DFT results

1. Zr₃Ir₂PdAl₃, slab cut parallel to the (101̄0) plane, thickness t ≈ 12 Å (ordered-cell indices): DFT-PBEsol a-axis lattice constant 3.518 Å, b lattice parameter 7.110 Å, mean NN distance 2.619 Å, distance between the outermost atomic planes 10.79 Å